Formula & System & Theory & Remark & Result \\
\hline
thermal ALD of RuAl on Al/Ru-terminated RuAl(110) from RuO4, then Al(C2H5)3 & doses: 10 Pa for 2 s then 100 Pa for 10 s, with 5 s purges & a mean-field microkinetic model on rev-vdW-DF2 (worse than guessing on published processes) & this model missed its lab check; saturation is unsure, as dense layers rebuild the surface; no growth of RuAl, with solid Al2O3 favoured; that may be false, as this functional puts deposition too far uphill & net number of Al atoms deposited per unit area per cycle at 100 °C 0.00 atoms/nm²; net number of Ru atoms deposited per unit area per cycle at 100 °C 0.00 atoms/nm²; net number of Al atoms deposited per unit area per cycle at 200 °C 0.00 atoms/nm²; net number of Ru atoms deposited per unit area per cycle at 200 °C 0.00 atoms/nm² \\
thermal ALD of RhAl on Al/Rh-terminated RhAl(110) from RhF6, then Al(CH3)3, then H2 & doses: 10 Pa for 2 s then 100 Pa for 10 s then 100 Pa for 10 s, with 5 s purges & a mean-field microkinetic model on optB88-vdW//rev-vdW-DF2 (worse than guessing on published processes) & this model missed its lab check; saturation is unsure, as dense layers rebuild the surface; self-limited growth, off the film's composition & net number of Al atoms deposited per unit area per cycle at 100 °C 0.0089 atoms/nm²; net number of Rh atoms deposited per unit area per cycle at 100 °C 4.3 atoms/nm² \\
thermal ALD of NiAl on Al/Ni-terminated NiAl(110) from Ni(dmap)2, then Al(CH3)3 & doses: 10 Pa for 2 s then 100 Pa for 10 s, with 5 s purges, dmap: 1-dimethylamino-2-propoxide & a mean-field microkinetic model on r²SCAN+rVV10//rev-vdW-DF2 (worse than guessing on published processes) & this model missed its lab check; growth from the precursor alone may be false; the model has no sink for the precursor's carbon, so any that stays limits growth; no growth of NiAl, with solid C favoured; that may be false, as this functional puts deposition too far uphill; not yet steady & net number of Al atoms deposited per unit area per cycle at 300 °C 0.015 atoms/nm²; net number of Ni atoms deposited per unit area per cycle at 300 °C 0.00 atoms/nm² \\
thermal ALD of CuAl on Al/Cu-terminated η2-CuAl(001) (axes b < c < a) from Cu(P(CH3)3)(acac), then Al(CH3)2Cl, then H2 & doses: 10 Pa for 2 s then 100 Pa for 10 s then 100 Pa for 10 s, with 5 s purges, acac: acetylacetonate & a mean-field microkinetic model on RPBE//rev-vdW-DF2 (worse than guessing on published processes) & this model missed its lab check; growth from the precursor alone may be false; the model has no sink for the precursor's carbon, so any that stays limits growth; saturation is unsure, as dense layers rebuild the surface; no growth of CuAl, with solid C favoured; that may be false, as this functional puts deposition too far uphill & net number of Al atoms deposited per unit area per cycle at 100 °C 0.00 atoms/nm²; net number of Cu atoms deposited per unit area per cycle at 100 °C 0.00 atoms/nm² \\
thermal ALD of ZrAl3 on Al-terminated D023-ZrAl3(110) from ZrCl4, then Al(N(CH3)2)3, then H2 & doses: 10 Pa for 2 s then 100 Pa for 10 s then 100 Pa for 10 s, with 5 s purges & a mean-field microkinetic model on r²SCAN+rVV10//rev-vdW-DF2 (worse than guessing on published processes) & this model missed its lab check; saturation is unsure, as dense layers rebuild the surface; no growth of ZrAl3, with solid AlN favoured; that may be false, as this functional puts deposition too far uphill; the co-reactant alone keeps depositing its own metal; not yet steady & net number of Al atoms deposited per unit area per cycle at 300 °C 0.25 atoms/nm²; net number of Zr atoms deposited per unit area per cycle at 300 °C 0.083 atoms/nm² \\
thermal ALD of CuAl2 on Al/Cu-terminated θ-CuAl2(101) from Cu(hfac)2, then AlI3, then H2 & doses: 10 Pa for 2 s then 100 Pa for 10 s then 100 Pa for 10 s, with 5 s purges, hfac: hexafluoroacetylacetonate & a mean-field microkinetic model on r²SCAN+rVV10//rev-vdW-DF2 (worse than guessing on published processes) & this model missed its lab check; the precursor already loosens a ligand as it lands; the model has no sink for the precursor's carbon, so any that stays limits growth; saturation is unsure, as dense layers rebuild the surface; no growth of CuAl2, with solid C favoured; that may be false, as this functional puts deposition too far uphill; not yet steady & net number of Al atoms deposited per unit area per cycle at 400 °C 0.00 atoms/nm²; net number of Cu atoms deposited per unit area per cycle at 400 °C 0.0090 atoms/nm² \\
Ni(acac)2/Al(CH$_3$)$_3$ thermal ALD process for Ni$_2$Al$_3$ on Al-terminated Ni$_2$Al$_3$(10$\bar{1}$1) & doses: 10 Pa for 2 s then 100 Pa for 10 s, with 5 s purges, acac: acetylacetonate & a mean-field microkinetic model on optB88-vdW//rev-vdW-DF2 (worse than guessing on published processes) & this model missed its lab check; the precursor already loosens a ligand as it lands; the model has no sink for the precursor's carbon, so any that stays limits growth; the cycles deposit an excess of the co-reactant's metal, with solid C favoured; the co-reactant alone keeps depositing its own metal & net number of Al atoms deposited per unit area per cycle at 400 °C 2.7 atoms/nm²; net number of Ni atoms deposited per unit area per cycle at 400 °C 0.00 atoms/nm² \\
thermal ALD of IrAl on Al/Ir-terminated IrAl(110) from Ir(Me-amd)(CO)2, then AlCl3, then H2 & doses: 10 Pa for 2 s then 100 Pa for 10 s then 100 Pa for 10 s, with 5 s purges, Me-amd: N,N'-dimethylacetamidinate & a mean-field microkinetic model on rev-vdW-DF2 (worse than guessing on published processes) & this model missed its lab check; growth from the precursor alone may be false; the precursor already loosens a ligand as it lands; the model has no sink for the precursor's carbon, so any that stays limits growth; by-products leave only because the model's crowding weakens their binding; self-limited growth, off the film's composition, with solid Al2O3 favoured; not yet steady & net number of Al atoms deposited per unit area per cycle at 100 °C -0.027 atoms/nm² \\